Calculated properties

Formula & Space group & Case & lab value & Functional & Result \\
\hline
geikielite (MgTiO$_3$) & R$\bar{3}$ & - & band gap = 3.7 eV (geikielite) & HSE06 & calculated minimum vertical band gap 5.365 eV \\
KLiCdSe2 & I-4m2 & - & - & r2SCAN0 & calculated minimum vertical band gap 3.286 eV \\
CdAlPSe & R3m & - & - & HSE06 & calculated minimum vertical band gap 2.347 eV; harmonic average of the effective mass of holes over crystal directions 0.334 m_0 \\
Hf$_3$PbO$_8$ & Immm & -3% equibiaxial strain in (001), other strain components zero & - & GLLB-SC & calculated minimum vertical band gap 4.152 eV \\